Simulation summary

formula	space group	method	bulk modulus [GPa]
YAlCl6	C2	PET-OMat-S+D3(BJ) (machine-learned potential)	16